{"formula": "magnesium germanide (Mg₂Ge)", "sg": "P31m, no. 157", "case": "neutral V(Ge) (site 2 of 2), 27-site supercell, μ_Ge at the Ge-rich limit", "xc": "PBEsol", "formation energy [eV]": 1.58}
{"formula": "BaSrAgBi intermetallic", "sg": "F-43m, no. 216", "case": "(110) facet, t_film = 8.6 Å", "xc": "PBEsol", "γ_surf [J/m^2]": 0.51}
{"formula": "Cd₆Mg₄SeS₃Te₆", "sg": "C2, no. 5", "xc": "PBEsol", "formation energy [eV atom⁻¹]": -0.62}
{"formula": "SrCaSn intermetallic", "sg": "F-43m, no. 216", "xc": "PBEsol", "remark": "doubtful", "hole conductivity effective mass (directional harmonic mean) [m_0]": 0.461}
{"formula": "thorium iron hydride (ThFeH₆)", "sg": "R-3m, no. 166", "case": "neutral Fe(Th), 32-site supercell", "xc": "PBEsol", "total spin magnetic moment of the cell [Bohr magnetons]": 4, "maximum atom-resolved spin moment [Bohr magnetons]": 3.062}
{"formula": "Sn₂Ge₃Se₂Te₃", "sg": "R3m, no. 160", "xc": "PBEsol", "minimum optical phonon frequency ω_min at the Γ point (imaginary modes negative) [cm-1]": 27.95}
{"formula": "Co2Ni7", "case": "(11-20) film, about 8 Å thick ({211} on the underlying cubic axes)", "xc": "optB88-vdW", "electron work function [eV]": 4.75}
{"formula": "MgRh2Al", "sg": "Fm-3m", "case": "neutral C interstitial, 32-atom cell, from the pure elements", "xc": "r2SCAN", "formation energy [eV]": 2.90}
{"formula": "potassium hexafluoroosmate(V) (KOsF₆)", "sg": "R-3, no. 148", "case": "(11-20) facet, t_film = 3.8 Å", "xc": "HSE06", "calculated band gap [eV]": 3.76}
{"formula": "ScGa intermetallic", "sg": "Cmcm, no. 63", "case": "(100) facet, t_film = 7.9 Å", "xc": "LDA", "remark": "doubtful: it includes the strain energy of another functional's geometry", "γ_surf [J/m^2]": 1.63}
{"formula": "gold aluminum sulfide (AuAlS₂)", "sg": "C2/c, no. 15", "case": "(001) facet, t_film = 5.8 Å", "xc": "PBEsol", "calculated band gap [eV]": 1.95}
{"formula": "W₂GeSi₃(100)", "sg": "P2₁/m, no. 11", "case": "t_film = 9.1 Å", "xc": "v2-sregTM", "electron work function [eV]": 4.55}